- tetragonal SrAs$_4$O$_6$Br$_2$ (space group No. 139): BEEF-vdW atomic volume 17.4 Å³/atom
- SiCoGe (space group Pnma): PET-OMat-S (machine-learned potential) atomic volume 14.5 Å³/atom